{"formula": "Ir (iridium)", "case": "substitutional Pd (Pd_Ir)", "xc": "PBEsol", "remark": "this method missed its lab check", "isotropic principal value of the elastic dipole (positive if it expands the crystal) [eV]": 0.9}
{"formula": "pristine am-InGaZnO4 surface", "case": "surface Ga atom (bonded to 3 O, and to Cl of the adsorbate; 1.9 Å below the adsorbate-free surface's top heavy atom) beside reacted SiH2Cl2 (split into ClH2Si (on O and Zn) and Cl (on Ga)), θ = 0.86 nm⁻²", "xc": "r²SCAN ΔSCF on r²SCAN+rVV10 geometries", "remark": "its lab check passed, but had no case like this; one small patch, and a learned potential made the glass; other products may be lower", "core-level Ga 2p3/2 binding-energy shift (relative to the substrate's own line) [eV]": 0.32, "initial-state part of the Ga 2p3/2 shift (relative to the substrate's own line) [eV]": 0.14, "final-state (screening) part of the Ga 2p3/2 shift (relative to the substrate's own line) [eV]": 0.18}